Computed values

Crystal	System	Method	Remark	Result
a-HfO2 with a surface OH coverage of 6.7 per nm²	reaction MoO2Br2 → MoO2Br* + Br*, 1.19 nm² slab cell, gas phase at 10 Pa	transition-state theory on ωB97M-V//r²SCAN+rVV10	r2SCAN+rVV10 missed its lab check on sticking probabilities; a lower path may exist; one patch of a glass that a learned potential made; other bonds change too; the saddle may be that of another motion; with estimated vibrations	log10 of the forward rate constant from the adsorbed state (s⁻¹) at 250 °C 6.6
SiOCH model surface of methylated a-SiO2 (2.8 Si-CH3/nm², 1.4 OH/nm²)	reaction O-H* + SiH3Cl → O-SiH2Cl* + H2, 1.45 nm² slab cell, gas phase at 10 Pa	transition-state theory on HSE06-D3(BJ)//r²SCAN+rVV10	r2SCAN+rVV10 missed its lab check on sticking probabilities; one patch of a glass that a learned potential made; the slab may have a lower form; with estimated vibrations	log10 of the forward rate constant from the adsorbed state (s⁻¹) at 250 °C -2.7
a-Al2O3 with a surface OH coverage of 7.2 per nm²	reaction O-[C3H9Si]* + MoO2Cl2 → O-MoOCl2(O[C3H9Si])* at a full inhibitor layer of (dimethylamino)trimethylsilane (bound by SiMe3(NMe2) + H* → SiC3H9* + C2H7N; 2.7 per nm²), 1.11 nm² slab cell, gas phase at 10 Pa	transition-state theory on ωB97M-V//r²SCAN+rVV10	not checked against measurements; one patch of a glass that a learned potential made; the slab has a lower form; with estimated vibrations	log10 of the forward rate constant from the adsorbed state (s⁻¹) at 400 °C 2.9
amorphous Si3N4 with 4.3 NH2 and 4.3 NH per nm²	reaction [C2H2N3]* + Ru(EtCp)2 → EtCp* + [C2H2N3]Ru(EtCp) (Ru(EtCp)2 = bis(ethylcyclopentadienyl)ruthenium) at a full inhibitor layer of 1,2,4-triazole (bound by triazole + NH2* → C2H2N3* + NH3; 3.4 per nm²), 1.16 nm² cell, gas at 10 Pa	transition-state theory on rev-vdW-DF2//r²SCAN+rVV10	not checked against measurements; from a constrained structure, not a true saddle; its edge-sharing tetrahedra may be unusually reactive; one patch of a glass that a learned potential made; the slab has a lower form; with estimated vibrations	log10 of the forward rate constant from the adsorbed state (s⁻¹) at 250 °C -33.1